Simulation summary

HfNbAsP (P-6m2, No. 187); LDA; DOS within ~0.2 eV of EF 0.449 states/eV per atom
LuCuSi (P63/mmc); BEEF-vdW; DOS within ~0.2 eV of EF 0.310 states/eV per atom
Au2Ga2Se3Te (R3m, No. 160), at the lattice parameters of Tl2Ga2Se3Te; rVV10; DOS within ~0.2 eV of EF 0.423 states/eV per atom
BaIrNiCu (R3m, No. 160), +0.8% isotropic strain within the (0001) plane; LDA; DOS within ~0.2 eV of EF 0.771 states/eV per atom; E(ε) − E(0) 2.534 meV per atom; average in-plane stress (tensile positive) 2.523 GPa
Rh2PtInB (P4/mmm, No. 123), at the lattice parameters of Rh2NiInB; PBEsol (remark: doubtful: the average over energy may be far from the value at the Fermi level itself, and can even change the other way); DOS within ~0.2 eV of EF 0.206 states/eV per atom
La2Rh (P-3m1, No. 164); vdW-DF; DOS within ~0.2 eV of EF 1.127 states/eV per atom; Fermi velocity averaged over the Fermi surface 3.322 10⁵ m/s; direction-averaged Drude plasma frequency 3.623 eV; ab-plane unscreened plasma frequency 3.651 eV; ħω_p,c 3.565 eV; direction-averaged ρλ 15.46 10⁻¹⁶ Ω m²
Ga5N2PAs2 (R3m); HSE06; DOS within ~0.2 eV of EF 0.050 states/eV per atom
LuTi2InC (P4/mmm, No. 123); r2SCAN; DOS within ~0.2 eV of EF 0.692 states/eV per atom